Calculated properties

LaRhO3 (Pnma) by DFT-r2SCAN -> thermal expansion contribution to the band gap temperature coefficient at 300 K 0.11 meV/K, lattice expansion contribution to the zero-point renormalization of the band gap 3 meV, ΔEg(300 K) from thermal expansion (incl. zero-point) 30 meV
wollastonite-type calcium metagermanate by DFT-r2SCAN -> electron-phonon contribution to the band gap temperature coefficient at 300 K (fixed lattice) -1.14 meV/K, constant-volume zero-point band-gap renormalisation -640 meV, fixed-lattice el-ph ΔEg(300 K) including ZPR -839 meV